First-principles data

Calculations on the initial uptake of bis(cyclopentadienyl)dihydridomolybdenum with no inhibitor on bare Mo(110) vs. a-Ta$_{2}$O$_{5}$ (4.7 OH/nm²) (precursor pressure of 10 Pa) with transition-state theory on r2SCAN+rVV10 (no better than guessing on published processes) (remark: this method missed its lab check on sticking probabilities; first steps on ideal surfaces, not a film's selectivity; one patch of a glass that a learned potential made; the limits are for a further step that takes 1 s or no time; the slab has a lower form; this approach missed its lab check on selectivity; uptake on Mo(110) may be too high; uptake on Ta2O5 may be too low) yield a lower bound on log10 of the ratio of uptake rates, Mo(110) to Ta$_{2}$O$_{5}$, at 150 °C of 0.0 and an upper bound for the uptake rate on Mo(110) relative to that on Ta$_{2}$O$_{5}$, as log10, at 150 °C of 6.5.